the gas-phase oxidative addition Ru(tmm)(CO)2 + PH3 → RuH(PH2)(tmm)(CO)2, tmm: trimethylenemethane by ωB97X-D3(BJ) (remark: a species has a lower, rearranged form; a species is a high-lying triplet, not what would really form) -> product P-H distance for the bond that was broken 2.85 Å, Mayer bond order (MBO) of the cleaved P–H bond in the product 0.00, Ru–P internuclear separation for the product's new bond 2.27 Å, Ru–P Mayer bond order in the product (new bond) 1.12, Ru–H internuclear separation for the product's new bond 1.59 Å, Ru–H Mayer bond order in the product (new bond) 0.80